First-principles data

At the HSE06 level, CaZn3Sn4O12 (Im-3) shows a theoretical E_gap of 3.14 eV.
According to r2SCAN+rVV10, Cs3MnZr7Cl20 (R-3c) has a shear modulus of elasticity of 13.6 GPa, a Young's modulus of elasticity of 33.7 GPa, a lateral contraction ratio ν of 0.24, a ρ_calc of 3.61 g/cm³, an incompressibility K of 21.6 GPa and a universal elastic anisotropy index of 0.22.
According to r2SCAN, La1 Rh1 Y2 (Cmcm) has a principal component of the electric field gradient at the lanthanum site of -3.42 ×10²¹ V/m², a quadrupole asymmetry parameter for lanthanum of 0.46, a size of the La NMR quadrupolar coupling CQ of 17.0 MHz, a highest nuclear quadrupole resonance frequency of lanthanum of 3.57 MHz, a principal component of the electric field gradient at the yttrium site of 2.11 ×10²¹ V/m² and a quadrupole asymmetry parameter for yttrium of 0.27.
At the r2SCAN+rVV10 level, C7H8ClNO6 (P-1) shows a hole eff. mass (9° from a) of 3.4 m_e, a m* of holes at 16° from the normal to (001) of 10 m_e and an effective hole mass 22° away from the [110] direction of 30 m_e.
At the r2SCAN+rVV10 level, C12 Li1 (P6/mmm) shows a CIE L* of 46, an a* of 11, a CIE b* of 5 and a colour coordinate C* (CIELAB) of 12.
At the r2SCAN level, Ba3F8 (Cm) shows a conduction-band density-of-states effective mass of 15 m_e, an effective conduction band density of states (300 K) of 1.4e+21 per cm³, an energy difference from the first conduction band to the next with the same spin of 0.00 eV, a hole eff. mass of 11 m_e, a hole DOS mass mdh of 10 m_e and an effective valence band density of states (300 K) of 8.1e+20 per cm³.
According to r2SCAN+rVV10 shifted to the HSE06 gap, Cr1 P1 S3 Se1 (C2/m) has a refractive index in the long-wavelength limit of 2.62, an optical dielectric constant of 6.88, a n at 589 nm of 2.87, a double refraction at long wavelengths of 0.419, a refractive-index anisotropy at 589 nm of 0.574 and a photon energy at which the direct absorption coefficient reaches 1 μm⁻¹ of 2.47 eV.
According to r2SCAN, Au1 Cu1 Mn1 Zn1 (F-43m) has an atomic volume of 14.5 Å³/atom.
At the r2SCAN+U level, C1 Cr1 Li1 O7 S1 (P21) shows a theoretical lowest direct bandgap of 3.26 eV.
According to r2SCAN, Nb2 Si6 W1 (C222) has an elastic tensor component C11 of 401 GPa, an elastic tensor component C12 of 78.7 GPa, an elastic tensor component C13 of 95.5 GPa, an elastic tensor component C22 of 368 GPa, an elastic tensor component C23 of 109 GPa and an elastic tensor component C33 of 478 GPa.
At the r2SCAN level, the 189Os Mössbauer spectrum of NaOsO4 (I41/a) shows an Os IS (vs. 189Ir source) of -2.64 mm/s.
At the r2SCAN+U level, TlNiO3 (P21/c) shows a m* of holes at 6° from the normal to (001) of 7.2 m_e and a hole effective mass perpendicular to that direction of 0.54 m_e.